Calculated properties

At the LDA+SOC level, L21 CeCu2In shows a calculated band-gap energy of 0.00 eV. Measurements on CeCu2In (Fm-3m) find a band gap of 0 eV (cubic Heusler type, a metal, no gap).
According to r²SCAN, I substituting for Cl (10-fold site) in rhombohedral BaSrCl4 (#166) (1/16 substitution) has a lattice constant a of 5.153 angstrom, a ⟨d⟩ from the doped site to its 10 NNs of 3.511 angstrom and a change in cell volume per atom of 3.406 %.
At the HSE level, monoclinic Ba2MnB2O6 (#12) (remark: not the ground state) shows a calculated band-gap energy of 4.64 eV.
At the r²SCAN level, the (11-20) surface of InSn3 (P-6m2) (9.9 Å film) (remark: doubtful) shows a WF of 4.08 eV.
At the r²SCAN level, the (11-20) surface of V2O3 (R-3) (7.2 Å film) (remark: doubtful) shows an ionization potential (IP) of 4.22 eV.
At the optPBE-vdW level, orthorhombic NbRhNi (#38) shows a formation energy per atom of -0.37 eV/atom.
At the r²SCAN level, orthorhombic CaMgGe(100) (#62) (slab thickness = 18.5 Å) shows a surface energy γ of 0.89 J/m2.
According to r²SCAN, tetragonal Rh3Cu(100) (#139) (slab thickness = 5.6 Å) has an average nearest-neighbor distance ⟨d_NN⟩ of 2.604 angstrom, a film thickness measured between the outermost atomic centers of 3.700 angstrom and a closest atom–atom distance of 2.588 angstrom.